Simulation summary

When Sn4TeSeS6 in R3m is calculated with r2SCAN meta-GGA, the calculated band gap Eg is 0.6 eV.